## HgSiN₂ (P3m1, trigonal), (112̄0) biaxial strain, ε = +1.2%
PBE results
lattice constant a: 3.155 Å
lattice constant c: 6.030 Å
density: 8.295 g/cm³
mean distance to the nearest neighbour: 1.865 Å
shortest distance from Si to its first shell of neighbours: 1.645 Å
longest distance from Si to its first shell of neighbours: 1.645 Å

## InAlS3 (P63/mmc), +0.5% uniaxial strain along [11-20]
SevenNet-l3i5 (machine-learned potential) results
volume: 21.2 Å³/atom

## CoPtSi2 (Pmc21), +2.25% shear strain between [100] and [010]
PBEsol results
mean distance to the nearest neighbour: 2.288 Å
shortest distance from Co to its first shell of neighbours: 2.253 Å
longest distance from Co to its first shell of neighbours: 2.870 Å

## Ga4TeSeS2 (Cm)
r2SCAN results
density: 4.695 g/cm³
mean distance to the nearest neighbour: 2.489 Å